Calculated properties

Calculations on BaSc2Se4 (Pmmn, #59) with r2SCAN meta-GGA (remark: with most of the surface rearranged) yield an elongation of the equilibrium shape of 1.19, a flatness of the equilibrium shape of 1.07, a share of the equilibrium shape on its main form of face of 29 %, a mean surface energy of the equilibrium shape of 0.53 J/m², a formation energy of a 5 nm particle of -1.996 eV per atom and a sphericity of the equilibrium shape of 0.93.

Calculations on Sc5Hf3N8 (R-3m, #166) with r2SCAN meta-GGA yield an elongation of the equilibrium shape of 1, a flatness of the equilibrium shape of 1, a share of the equilibrium shape on its main form of face of 100 %, a mean surface energy of the equilibrium shape of 1.56 J/m², a formation energy of a 5 nm particle of -1.987 eV per atom and a sphericity of the equilibrium shape of 0.81.

Calculations on Cs3RbLi3Te3 (P4/nmm, #129) with r2SCAN+rVV10 yield an elongation of the equilibrium shape of 1, a flatness of the equilibrium shape of 3.14, a share of the equilibrium shape on its main form of face of 62 %, a mean surface energy of the equilibrium shape of 0.17 J/m², a formation energy of a 5 nm particle of -1.048 eV per atom and a sphericity of the equilibrium shape of 0.73.

Calculations on Mg2SnSiAs4 (I-4) with r2SCAN+rVV10 yield an elongation of the equilibrium shape of 1, a flatness of the equilibrium shape of 1.06, a share of the equilibrium shape on its main form of face of 35 %, a mean surface energy of the equilibrium shape of 0.84 J/m², a formation energy of a 5 nm particle of -0.234 eV per atom and a sphericity of the equilibrium shape of 0.94.

With r2SCAN+rVV10, we obtain for MgIn4Te4 (P-3m1, #164) an elongation of the equilibrium shape of 1, a flatness of the equilibrium shape of 1.19, a share of the equilibrium shape on its main form of face of 38 %, a mean surface energy of the equilibrium shape of 0.41 J/m², a formation energy of a 5 nm particle of -0.383 eV per atom and a sphericity of the equilibrium shape of 0.91.

Calculations on Cs2Hg3C22 (Cmcm, #63) with r2SCAN meta-GGA (remark: with most of the surface rearranged) yield an elongation of the equilibrium shape of 1.02, a flatness of the equilibrium shape of 16.22, a share of the equilibrium shape on its main form of face of 85 %, a mean surface energy of the equilibrium shape of 0.31 J/m² and a sphericity of the equilibrium shape of 0.34.

With r2SCAN meta-GGA, we obtain for W2B (I4/mcm) an elongation of the equilibrium shape of 1, a flatness of the equilibrium shape of 1.02, a mean surface energy of the equilibrium shape of 3.33 J/m², a formation energy of a 5 nm particle of 0.053 eV per atom and a sphericity of the equilibrium shape of 0.96.

With r2SCAN meta-GGA, we obtain for KBa3Sn2TaO10 (P4/nmm) an elongation of the equilibrium shape of 1, a flatness of the equilibrium shape of 4.18, a share of the equilibrium shape on its main form of face of 67 %, a mean surface energy of the equilibrium shape of 0.50 J/m² and a formation energy of a 5 nm particle of -2.591 eV per atom.